Formula; System; Functional; Remark; Ga 2p3/2 BE (vs. E_vac of the adsorbate-free surface, one-point calibration to experiment) [eV]
bare (010) face of beta-Ga2O3; "surface Ga atom (bonded to 3 O, and to F of the adsorbate; 0.1 Å below the adsorbate-free surface's top heavy atom; Ga-O 1.80 to 1.88 Å, Ga-adsorbate F 1.89 Å) beside reacted HF (split into F (on Ga) and H (on O)), areal coverage of 0.73 per square nanometer"; HSE06 ΔSCF on r²SCAN+rVV10 geometries; "its lab check passed, but had no case like this; the surface is metastable, as it has a lower form; its calibration, in a metal, may not carry over; other products may be lower"; 1124.32
bare GaN(10-10); "surface Ga atom (bonded to 3 N, and to F of the adsorbate; 0.1 Å below the adsorbate-free surface's top heavy atom) beside intact adsorbed MoF6, coverage 1.01 per nm²"; r²SCAN ΔSCF on r²SCAN+rVV10 geometries; "its lab check passed, but had no case like this; its calibration, in a metal, may not carry over"; 1122.02